| formula | symmetry | method | result |
|---|---|---|---|
| MgAl$_{2}$Si$_{6}$O$_{16}$ | P1, no. 1 | r2SCAN | DOS effective mass m$_{d}$* of the conduction band 0.55 m_0; N$_{C}$ (300 K) 1e+19 cm^-3; energy of the next conduction band above the lowest one 2.05 eV; hole effective mass m$_{h}$* 22 m_0; density-of-states mass m$_{d}$* for holes 16 m_0; effective density of states for holes at T = 300 K 1.6e+21 cm^-3 |
| C$_{18}$H$_{14}$N$_{2}$O$_{2}$ | P$\bar{1}$, no. 2 | r2SCAN+rVV10 | DOS effective mass m$_{d}$* of the conduction band 6.8 m_0; N$_{C}$ (300 K) 4.4e+20 cm^-3; energy of the next conduction band above the lowest one 0.00 eV; hole effective mass m$_{h}$* 10 m_0; density-of-states mass m$_{d}$* for holes 6.5 m_0; effective density of states for holes at T = 300 K 4.2e+20 cm^-3 |
| C$_{8}$H$_{8}$O$_{3}$ | P$\bar{1}$, no. 2 | r2SCAN+rVV10 | DOS effective mass m$_{d}$* of the conduction band 5.5 m_0; N$_{C}$ (300 K) 3.3e+20 cm^-3; energy of the next conduction band above the lowest one 0.10 eV; hole effective mass m$_{h}$* 3.2 m_0; density-of-states mass m$_{d}$* for holes 4.5 m_0; effective density of states for holes at T = 300 K 2.4e+20 cm^-3 |
| CsKSb$_{2}$O$_{4}$ | C2, no. 5 | r2SCAN | DOS effective mass m$_{d}$* of the conduction band 1.5 m_0; N$_{C}$ (300 K) 4.4e+19 cm^-3; energy of the next conduction band above the lowest one 1.09 eV; hole effective mass m$_{h}$* 3.3 m_0; density-of-states mass m$_{d}$* for holes 7.9 m_0; effective density of states for holes at T = 300 K 5.6e+20 cm^-3 |
| C$_{14}$H$_{18}$Cl$_{2}$N$_{2}$Pd | P$\bar{1}$, no. 2 | r2SCAN+rVV10 | DOS effective mass m$_{d}$* of the conduction band 12 m_0; N$_{C}$ (300 K) 1e+21 cm^-3; energy of the next conduction band above the lowest one 0.12 eV; hole effective mass m$_{h}$* 43 m_0; density-of-states mass m$_{d}$* for holes 17 m_0; effective density of states for holes at T = 300 K 1.7e+21 cm^-3 |
| Li3Zn(CO3)(PO4) | P21 | r2SCAN | DOS effective mass m$_{d}$* of the conduction band 0.64 m_0; N$_{C}$ (300 K) 1.3e+19 cm^-3; energy of the next conduction band above the lowest one 0.74 eV; hole effective mass m$_{h}$* 2.2 m_0; density-of-states mass m$_{d}$* for holes 5.7 m_0; effective density of states for holes at T = 300 K 3.4e+20 cm^-3 |
| ZnRuSbO6 | P42nm | r2SCAN | DOS effective mass m$_{d}$* of the conduction band 2.8 m_0; N$_{C}$ (300 K) 1.2e+20 cm^-3; gap to the next-higher conduction band in the same spin channel 0.08 eV; hole effective mass m$_{h}$* 6.9 m_0; density-of-states mass m$_{d}$* for holes 11 m_0; effective density of states for holes at T = 300 K 8.6e+20 cm^-3 |
| C$_{13}$H$_{13}$ClN$_{2}$O$_{2}$ | P2$_{1}$, no. 4 | r2SCAN+rVV10 | DOS effective mass m$_{d}$* of the conduction band 6.0 m_0; N$_{C}$ (300 K) 3.7e+20 cm^-3; energy of the next conduction band above the lowest one 0.01 eV; hole effective mass m$_{h}$* 14 m_0; density-of-states mass m$_{d}$* for holes 7.9 m_0; effective density of states for holes at T = 300 K 5.5e+20 cm^-3 |
| radium zirconium tin oxide Ra$_{2}$ZrSnO$_{6}$ | Fm$\bar{3}$m, no. 225 | r2SCAN | DOS effective mass m$_{d}$* of the conduction band 0.95 m_0; N$_{C}$ (300 K) 2.3e+19 cm^-3; energy of the next conduction band above the lowest one 0.69 eV; hole effective mass m$_{h}$* 2.3 m_0; density-of-states mass m$_{d}$* for holes 9.7 m_0; effective density of states for holes at T = 300 K 7.6e+20 cm^-3 |
| magnesium cobalt oxide Mg$_{6}$CoO$_{8}$ | Fm$\bar{3}$m, no. 225 | r2SCAN+U | DOS effective mass m$_{d}$* of the conduction band 2.5 m_0; N$_{C}$ (300 K) 1e+20 cm^-3; gap to the next-higher conduction band in the same spin channel 0.04 eV; hole effective mass m$_{h}$* 7.4 m_0; density-of-states mass m$_{d}$* for holes 11 m_0; effective density of states for holes at T = 300 K 9.3e+20 cm^-3 |
| C$_{13}$H$_{13}$NOS | Pc, no. 7 | r2SCAN+rVV10 | DOS effective mass m$_{d}$* of the conduction band 2.8 m_0; N$_{C}$ (300 K) 1.2e+20 cm^-3; energy of the next conduction band above the lowest one 0.06 eV; hole effective mass m$_{h}$* 8.2 m_0; density-of-states mass m$_{d}$* for holes 7.3 m_0; effective density of states for holes at T = 300 K 5e+20 cm^-3 |
| thallium plutonium fluoride Tl$_{3}$PuF$_{7}$ | Cm, no. 8 | r2SCAN | DOS effective mass m$_{d}$* of the conduction band 18 m_0; N$_{C}$ (300 K) 1.8e+21 cm^-3; gap to the next-higher conduction band in the same spin channel 0.14 eV; energy offset to the CBM of the other spin channel 0.91 eV; hole effective mass m$_{h}$* 17 m_0; density-of-states mass m$_{d}$* for holes 10 m_0 |
| cesium strontium plutonium oxide Cs$_{2}$SrPuO$_{4}$ | P2/m, no. 10 | r2SCAN | DOS effective mass m$_{d}$* of the conduction band 6.2 m_0; N$_{C}$ (300 K) 3.9e+20 cm^-3; gap to the next-higher conduction band in the same spin channel 0.04 eV; hole effective mass m$_{h}$* 15 m_0; density-of-states mass m$_{d}$* for holes 12 m_0; effective density of states for holes at T = 300 K 9.8e+20 cm^-3 |
| C$_{8}$H$_{12}$N$_{6}$NiO$_{6}$ | P2$_{1}$/c, no. 14 | r2SCAN+rVV10 | DOS effective mass m$_{d}$* of the conduction band 12 m_0; N$_{C}$ (300 K) 1e+21 cm^-3; gap to the next-higher conduction band in the same spin channel 0.14 eV; in-plane hole mass 44 m_0; density-of-states mass m$_{d}$* for holes 13 m_0; effective density of states for holes at T = 300 K 1.2e+21 cm^-3 |
| Ca6Co3FeO12 | C2 | r2SCAN+U | DOS effective mass m$_{d}$* of the conduction band 21 m_0; N$_{C}$ (300 K) 2.4e+21 cm^-3; gap to the next-higher conduction band in the same spin channel 0.43 eV; hole effective mass m$_{h}$* 4.1 m_0; density-of-states mass m$_{d}$* for holes 6.5 m_0; effective density of states for holes at T = 300 K 4.2e+20 cm^-3 |
| C$_{10}$H$_{6}$O$_{2}$S$_{2}$ | P2$_{1}$/c, no. 14 | r2SCAN+rVV10 | DOS effective mass m$_{d}$* of the conduction band 6.0 m_0; N$_{C}$ (300 K) 3.7e+20 cm^-3; energy of the next conduction band above the lowest one 0.00 eV; hole effective mass m$_{h}$* 3.8 m_0; density-of-states mass m$_{d}$* for holes 6.2 m_0; effective density of states for holes at T = 300 K 3.9e+20 cm^-3 |